| formula | space group | case | theory | result |
|---|---|---|---|---|
| GdBiO<sub>4</sub> | C2/c | (010) facet, 2 O termination above Gd, from the bulk band edges | HSE06 | electron affinity 6.4 eV |
| chalcopyrite BeSiAs<sub>2</sub> | I-42d | (101) facet, half a plane of As termination above Be | r2SCAN | empty surface states below conduction bottom 0.61 eV; tensile surface stress averaged over directions 2.8 N/m |